Calculated properties

Q: What does r2SCAN meta-GGA give for MgSb2 (I4_122, tetragonal)?
A: The compression modulus is 33 GPa.

Q: What does Boltzmann equation in r2SCAN give for Cu2Al2TeSe3 (C2, monoclinic)?
A: The proportion of κ_L due to wave-like phonon tunnelling at 300 K (Boltzmann equation, r2SCAN) is 1.63 %, the lattice thermal conductivity anisotropy ratio κ_max/κ_min at 300 K (BTE, r2SCAN) is 1.13, the worst-direction phonon thermal conductivity k_ph at 300 K (Boltzmann transport, r2SCAN) is 5.40 W/(m·K), the average phonon linewidth-to-frequency ratio at 300 K from the Boltzmann transport equation with r2SCAN is 1.80 % and the average κ_L at 300 K (BTE, r2SCAN) is 5.71 W/(m·K).

Q: What does r2SCAN meta-GGA give for Ca6HfO8 (Fm-3m, cubic)?
A: The volume per atom is 14.4 Å^3/atom.

Task: estimate the a learned potential, harmonic, on a structure that the potential relaxed and DFT didn't result for ZrRu3C (Pm-3m, cubic).
Answer: minimum optical mode frequency at Γ from a machine-learning force field (MLFF, imaginary modes negative) 171 1/cm, highest Γ-point phonon frequency without LO-TO splitting (machine-learning potential) 562 1/cm, lowest cell-doubling zone-boundary phonon frequency (MLIP, imaginary modes shown as negative) 127 1/cm, MLIP minimum phonon frequency ω_min (negative if imaginary, otherwise 0) 0 1/cm, maximum phonon frequency (machine-learning potential) 750 1/cm and average phonon frequency from a machine-learning interatomic potential 277 1/cm

Q: What does r2SCAN+rVV10 give for Cd2GeS4 (I-4, tetragonal)?
A: The calculated E_g is 2.19 eV.

Q: What does DD-RSH-CAM with spin-orbit coupling give for wurtzite MgSe (P63mc)?
A: The calculated E_g is 4.51 eV.
Experiment gives MgSe (zinc blende, F-43m) a band gap of 4.05 eV (300 K).

Task: estimate the r2SCAN meta-GGA result for FeAl3Si2 (Pbcn).
Answer: electron-phonon resistivity at 300 K 74.8 μΩ cm

Q: What does r2SCAN meta-GGA give for the (10-12) facet of KLiS (P6_3/mmc, hexagonal)?
A: The surface energy γ is 0.48 J m⁻².